Simulation summary

PBEsol on HSE06 geometries run on tetragonal SrTiO3 [I4/mcm], Tc on Ti's site, charge +1, spin 1, about C1 symmetry, nucleus: Ti with 6 O at 1.89 to 2.01 Å, 3.91 Å from the atom with the most spin (remark: not checked against measurements; some of the distortion may be the host's own) finished: ⁴⁷Ti QCC = -4.54 MHz